Calculated properties

LAK run on YSc2AlN4 in No. 139, +1% strain applied along the [100] axis finished: conduction-band effective mass = 0.32 m0
r2SCAN meta-GGA run on cubic calcium hafnium oxide, at p = 12 GPa finished: conduction-band effective mass = 0.49 m0
GGA-PBE run on HfZrSeS3O2, two-dimensional crystal, both in-plane lattice constants changed by +1% finished: conduction-band effective mass = 0.76 m0
GGA-PBE run on ordered ZnGeAs0.5P1.5 in No. 5, at p = 6 GPa (remark: doubtful) finished: conduction-band effective mass = 0.35 m0